DFT results

Calculations on the gas-phase dissociation Ge(OH)(dmap)⁻ (rearranged) → Ge(dmap)⁻ (rearranged) + OH (dmap: 1-dimethylamino-2-propoxo) with ωB97M-V//ωB97X-D3(BJ) (remark: not checked against measurements; the ion is at best metastable; a dipole-bound anion wouldn't show in this basis) yield a D(0 K) of 4.08 eV.
With r²SCAN+rVV10, we obtain for a loss peak (mostly the N-H stretch of weakly hydrogen-bonded NH bonded to two Si) in the infrared difference spectrum (after less before, reacting groups only, field normal to the surface, 20 cm-1 line width) of the step N-H* + SiMe2(NMe2)2 → N-SiMe2(NMe2)* + HNMe2 on β-Si3N4(0001) with 6.0 NH2 and 6.0 NH per nm² (1.5 nm² cell) (remark: such values missed their lab check in r2SCAN+rVV10; the product may have lower forms) a band position (harmonic approximation) of 3395 1/cm.
With transition-state theory on r²SCAN+rVV10, we obtain for the reaction O-H* + Ru(EtCp)2 → O-Ru(EtCp)* + EtCpH (Ru(EtCp)2 = bis(ethylcyclopentadienyl)ruthenium) at a full inhibitor layer of butanethiol (bound by BuSH + OH* → C4H9S* + H2O; 3.3 per nm²), less one molecule per cell, on a-HfO2 with a surface OH coverage of 6.7 per nm² (cell footprint 1.19 nm², gas pressure set to 10 Pa) (remark: not checked against measurements; one patch of a glass that a learned potential made; with estimated vibrations) an Arrhenius activation energy of the gaseous product's desorption step, 250 °C of 1.57 eV, a log10 of the prefactor of desorption of the gaseous product in s⁻¹ at 250 °C of 18.7 and a base-10 logarithm of the product desorption rate constant in s⁻¹ at 250 °C of 3.6.
With r²SCAN, we obtain for B_C in 4H-SiC (lowest-energy configuration for each charge state) (remark: not checked against measurements) an acceptor ionization energy (0/-1) of 0.43 eV, a pressure derivative of the (0/-1) level position above the valence-band maximum of 2 meV/GPa and a pressure dependence of the (0/-1) level depth below E_C, d(E_C − E_T)/dP of 0 meV/GPa. When SiC (4H, P63mc) is measured, the defect level above the valence band is 0.35 eV (for B, acceptor, shallow level).
With r²SCAN on r²SCAN+rVV10 geometries, we obtain for a surface In atom (bonded to 3 P, and to O of the adsorbate; 0.5 Å below the adsorbate-free surface's top heavy atom) beside intact adsorbed acetic acid on bare InP(110) (coverage 0.68 per nm²) a Bader effective charge of indium in the ground state of 1.03 e and an In Bader charge (core-hole state, incl. hole charge) of 1.21 e.
Calculations on adsorbed WCl5 on bare Mo(110) (molecularly adsorbed at 0.89 per nm²) with vdW-DF2 (remark: at best metastable, as a reacted form is lower in r2SCAN+rVV10) yield a min. d(W–Mo), adsorbate W to surface Mo of 2.63 Å.
Calculations on a single gas-phase pair of neutral Ca and Tc atoms (pair energy minus the sum of the isolated-atom energies, lowest state found) with scalar-relativistic LDA (remark: not checked against measurements) yield a potential energy of interaction with the atoms 0.6 Å apart of 860.6 eV, a potential energy of interaction with the atoms 0.7 Å apart of 513.5 eV, a potential energy of interaction with the atoms 0.8 Å apart of 301.1 eV, a potential energy of interaction with the atoms 0.9 Å apart of 178.6 eV, a potential energy of interaction with the atoms 1 Å apart of 109.3 eV and a potential energy of interaction with the atoms 1.1 Å apart of 67.74 eV.
Calculations on the H interstitial near the SiO2/4H-SiC(1-100) interface (depth of 0.9 Å in amorphous SiO2 from interface 1, 1 O neighbor(s) in charge state +1, 1 O neighbor(s) in charge state -1) with TASK (remark: one site in one model; shallow levels aren't counted; the H stays a proton, with its electrons on the stack's own atoms) yield an equilibrium defect charge at E_F − E_V = 0, referenced to the 4H-SiC valence band of 1 e and an equilibrium defect charge with E_F aligned to the bottom of the conduction band of 4H-SiC of -1 e.
Calculations on RuO2* dissociation to RuO* + O* on O/Ru(0001) with an initial coverage of 3.9 O atoms/nm² (cell cross-section 1.02 nm^2) with optB88-vdW//rev-vdW-DF2 (remark: the same calculation in rev-vdW-DF2 missed its lab check on clean surfaces' barriers; the layer rearranges into a higher form than its reference, and a lower one may exist; any barrier to entering the layer is left out) yield a TS energy vs. gas-phase reactant of -3.78 eV.
Calculations on the reaction O-H* + MoO2Cl2 → O-MoO2Cl* + HCl at a full inhibitor layer of HCOOH (bound by HCOOH + OH* → CHO2* + H2O; 4.1 per nm²), less one molecule per cell, on a-SiO2 with a surface OH coverage of 4.1 per nm² (simulation cell cross-section 1.45 nm²) with ωB97M-V//r²SCAN+rVV10 (remark: not checked against measurements; one patch of a glass that a learned potential made; the slab has a lower form) yield a transition-state energy relative to the separated reactants of 0.27 eV, an activation energy from the adsorbed state of 1.34 eV, an E(adsorbed products) − E(separated reactants) of -0.25 eV and an overall reaction energy, separated reactants to separated products of 0.14 eV.
Calculations on the gas-phase reaction CoCp2 → Co + [CH]1[CH][CH][CH]([CH]2[CH][CH][CH][CH]2)[CH]1 with transition-state theory on r²SCAN-D4//PBE0-D3(BJ) with Lindemann falloff (remark: the same calculation in ωB97M-V missed its lab check on main-group rates; the saddle lies below the separated products; a ground state's spin is unsure; a bond opens before this saddle, over an unknown barrier; the products need a change of spin) yield a lg(k_upper / s⁻¹) at 300 °C, 100 Pa of N2 of -26.6.
Calculations on Cu_Al in YAl3N4 (Cm, No. 8) (ordered compound, not a random alloy, Wyckoff site 2a, 4 × N at d_avg = 1.96 Å) with DD-RSH-CAM yield a shortest Cu–N bond length, q = +4 of 1.90 Å, a displacement of Cu from the lattice site in charge state +4 of 0.87 Å, a shortest Cu–N bond length, q = +3 of 1.89 Å, a displacement of Cu from the lattice site in charge state +3 of 0.74 Å, a shortest Cu–N bond length, q = -1 of 1.97 Å and a displacement of Cu from the lattice site in charge state -1 of 0.46 Å.
Calculations on the gas-phase reaction Al(CH3)2Cp → Al(CH3)Cp + CH3 with RPBE//PBE0-D3(BJ) (remark: not checked against measurements) yield a molar enthalpy of reaction at 298 K of 276.8 kJ/mol.
With B2GP-PLYP-D3(BJ)//ωB97X-D3(BJ), we obtain for the gas-phase dissociative ionization e⁻ + InHMe → InH + CH3⁺ + 2 e⁻ (remark: not checked against measurements) an E_th (thermochemical, 0 K) of 10.82 eV.
Calculations on O on P's site in free-standing monolayer phosphorene with rev-vdW-DF2 (remark: such values missed their lab check) yield a (+1/0) defect level above the top of the valence band of -0.24 eV, a donor ionization energy (+1/0) of 1.02 eV, an ε(+1/0) − E_vac of -5.39 eV, an acceptor ionization energy (0/-1) of 0.66 eV, a (0/-1) defect level below the bottom of the conduction band of 0.12 eV and an ε(0/-1) − E_vac of -4.50 eV.
With scalar-relativistic LDA, we obtain for an isolated pair of neutral B and Cl atoms (lowest electronic state found, relative to the separate atoms) (remark: not checked against measurements) a potential energy of interaction with the atoms 0.3 Å apart of 917.6 eV, a potential energy of interaction with the atoms 0.35 Å apart of 637.4 eV, a potential energy of interaction with the atoms 0.4 Å apart of 454.2 eV, a potential energy of interaction with the atoms 0.45 Å apart of 332.4 eV, a potential energy of interaction with the atoms 0.5 Å apart of 250.0 eV and a potential energy of interaction with the atoms 0.6 Å apart of 152.6 eV.
Calculations on Pd vacancy in Pd2Si (P-62m) with r²SCAN (remark: not checked against measurements; the crystal distorts easily, so it may depend on the cell) yield a migration volume along c of 0.8 Å³ and a modulus of the saddle-point imaginary phonon frequency for c-axis migration of 2.0 THz.
Calculations on polar orthorhombic ZrO2 (space group Pca2_1) with 6.25% of the cations replaced by Gd and 6.25% by Nb (zero pressure, single Zr28Gd2Nb2O64 SQS realization, uniform (no nucleation or domain walls) switching via Pbcm with through-plane O displacement past the cations) with r²SCAN (remark: not checked against measurements) yield a polarization switching barrier of 132.4 meV per formula unit, a total energy change on polarization reversal with the dopant configuration frozen of 1.0 meV per formula unit and a P_s = ΔP/2 along the c axis of 68.1 μC cm⁻².
Calculations on the gas-phase dissociative electron attachment e⁻ + InH2(NEt2) → InH2 + NEt2⁻ with ωB97M-V//ωB97X-D3(BJ) (remark: not checked against measurements) yield an E_th (thermochemical, 0 K) of 1.99 eV.
With HISS, we obtain for a regular O atom (as a self-trapping site) near the interface of amorphous HfO2 on amorphous SiO2 (at a depth of 0.3 Å in amorphous HfO2 from interface 1, with 1 Hf and 1 Si nearest neighbors) (remark: one site in one model; shallow levels aren't counted) a stable charge q between the valence and conduction band edges of a-HfO2 of 0.00 e.
With r²SCAN+rVV10, we obtain for thiophene adsorbed on bare NiAl(110) (molecularly adsorbed at 1.08 per nm²) a Q_Bader(adsorbate), net of -1.38 e and a change in work function on adsorption (ΔΦ) of -0.79 eV.
Calculations on the gas-phase reaction WO2F2 + SiH4 → WO2HF + SiH3F with ωB97M-V//PBE0-D3(BJ) (remark: not checked against measurements) yield a single-step enthalpy barrier at 298 K from separated reactants of 62.9 kJ/mol, a one-step Gibbs activation energy at 298 K and 1 bar with respect to the free reactants of 104 kJ/mol, a one-step Gibbs activation energy at 500 K and 1 bar with respect to the free reactants of 133 kJ/mol and a one-step Gibbs activation energy at 700 K and 1 bar with respect to the free reactants of 163 kJ/mol.
With r²SCAN molecular dynamics, we obtain for the recoil ejection of Si from the surface of hydrogen-terminated silicon (100) in the 2×1 reconstruction (one H at each end of every dimer) (kick along the outward normal to the Si atom, which has 4 Si-Si bonds to the surface and lies 2.61 Å below the highest atom, 1.18 nm² cell at 0 K, one trajectory after a recoil of 12.36 eV) a local magnetic moment in the atomic spheres of the Si at 55.06 fs of 0.00 μ_B, a local magnetic moment in the atomic spheres of the Si at 67.73 fs of 0.00 μ_B, a local magnetic moment in the atomic spheres of the Si at 83.13 fs of 0.33 μ_B, a local magnetic moment in the atomic spheres of the Si at 105.13 fs of 0.47 μ_B and a local magnetic moment in the atomic spheres of the Si at 140.33 fs of 0.53 μ_B.
With RPBE//rev-vdW-DF2, we obtain for the heterogeneous reaction WO2Cl2(gas) + 5 SiH2I2(gas) → WSi2(solid) + SiCl2(gas) + 2 SiO(gas) + 10 HI(gas) (remark: this method missed its lab check, putting depositions too far uphill) an electronic reaction energy ΔE_r of 8.83 eV, a reaction free energy ΔG(T = 200 °C, p_i = 1 bar for each gas) of 4.08 eV, a reaction free energy ΔG(T = 300 °C, p_i = 1 bar for each gas) of 3.20 eV and a reaction free energy ΔG(T = 400 °C, p_i = 1 bar for each gas) of 2.32 eV.